Computed values

At the r2SCAN+rVV10 with HSE06 band edges level, S_i in α-mercuric sulfide (in the growth that favours it most) (remark: further charges may be stable) shows a formation energy with Fermi level in mid gap of 1.38 eV.

According to r2SCAN with HSE06 band edges, Dy on Li's site in RbLiHfS3 in Cmcm (in the growth that favours it most) has a formation energy with Fermi level in mid gap of 0.96 eV.